Calculated properties

Tl2TeO6 (P321), temperature: 300, grain: 50 by Boltzmann equation in PET-MAD, on a structure that the potential relaxed and DFT didn't → direction-averaged κL for 50 nm grains at 300 K from the phonon BTE with an MLIP 1.61 W/mK
AgInSi2As4 (I-4), temperature: 300, grain: 50 by Boltzmann equation in PET-MAD, on a structure that the potential relaxed and DFT didn't → direction-averaged κL for 50 nm grains at 300 K from the phonon BTE with an MLIP 1.97 W/mK
LiScPtSn (F-43m), temperature: 300, grain: 50 by Boltzmann equation in PET-MAD, on a structure that the potential relaxed and DFT didn't → direction-averaged κL for 50 nm grains at 300 K from the phonon BTE with an MLIP 1.95 W/mK
SrVB2O6 (R-3), temperature: 300, grain: 50 by Boltzmann equation in PET-OMat, on a structure that the potential relaxed and DFT didn't → direction-averaged κL for 50 nm grains at 300 K from the phonon BTE with an MLIP 3.23 W/mK
VIrSn (F-43m), temperature: 300, grain: 50 by Boltzmann equation in PET-MAD, on a structure that the potential relaxed and DFT didn't → direction-averaged κL for 50 nm grains at 300 K from the phonon BTE with an MLIP 4.90 W/mK
Fe4Ta2O9 (P-3c1), temperature: 300, grain: 50 by Boltzmann equation in PET-OMat, on a structure that the potential relaxed and DFT didn't → direction-averaged κL for 50 nm grains at 300 K from the phonon BTE with an MLIP 2.47 W/mK
SrThAsP (P21/c), temperature: 300, grain: 50 by Boltzmann equation in PET-MAD, on a structure that the potential relaxed and DFT didn't → direction-averaged κL for 50 nm grains at 300 K from the phonon BTE with an MLIP 2.23 W/mK
RuTe2 (Pnnm), temperature: 300, grain: 50 by Boltzmann equation in PET-MAD, on a structure that the potential relaxed and DFT didn't → direction-averaged κL for 50 nm grains at 300 K from the phonon BTE with an MLIP 8.64 W/mK
LuCu6ScIn4O12 (P-31m), temperature: 300, grain: 50 by Boltzmann equation in PET-MAD, on a structure that the potential relaxed and DFT didn't → direction-averaged κL for 50 nm grains at 300 K from the phonon BTE with an MLIP 4.59 W/mK
HgGa2SiAs4 (I-4), temperature: 300, grain: 50 by Boltzmann equation in PET-MAD, on a structure that the potential relaxed and DFT didn't → direction-averaged κL for 50 nm grains at 300 K from the phonon BTE with an MLIP 2.51 W/mK
AlTe (P63/mmc), temperature: 300, grain: 50 by Boltzmann equation in PET-MAD, on a structure that the potential relaxed and DFT didn't → direction-averaged κL for 50 nm grains at 300 K from the phonon BTE with an MLIP 5.48 W/mK
CaMgBeSb2 (P3m1), temperature: 300, grain: 50 by Boltzmann equation in PET-MAD, on a structure that the potential relaxed and DFT didn't → direction-averaged κL for 50 nm grains at 300 K from the phonon BTE with an MLIP 1.82 W/mK
AgFeO2 (R-3m), temperature: 300, grain: 50 by Boltzmann equation in PET-OMat, on a structure that the potential relaxed and DFT didn't → direction-averaged κL for 50 nm grains at 300 K from the phonon BTE with an MLIP 9.94 W/mK
MgMnSnO4 (P4122), temperature: 300, grain: 50 by Boltzmann equation in PET-OMat, on a structure that the potential relaxed and DFT didn't → direction-averaged κL for 50 nm grains at 300 K from the phonon BTE with an MLIP 3.87 W/mK
Pt3TiO8 (Pmc21), temperature: 300, grain: 50 by Boltzmann equation in PET-MAD, on a structure that the potential relaxed and DFT didn't → direction-averaged κL for 50 nm grains at 300 K from the phonon BTE with an MLIP 8.40 W/mK
Ru3IrAs9Te3 (R3), temperature: 300, grain: 50 by Boltzmann equation in PET-MAD, on a structure that the potential relaxed and DFT didn't → direction-averaged κL for 50 nm grains at 300 K from the phonon BTE with an MLIP 3.44 W/mK
AgGaGe2P4 (I-4), temperature: 300, grain: 50 by Boltzmann equation in PET-MAD, on a structure that the potential relaxed and DFT didn't → direction-averaged κL for 50 nm grains at 300 K from the phonon BTE with an MLIP 4.23 W/mK